## Si substituting for Ru at the Σ7 (321)[-111] symmetric tilt grain boundary in CsCl-type RuAl, solute on the Ru site 1.2 Å away from the interface plane, boundary area of 1.00 nm² per solute atom
r²SCAN results
remark: not checked against measurements
solute binding energy relative to a substitutional site in bulk RuAl, negative if bound: -0.79 eV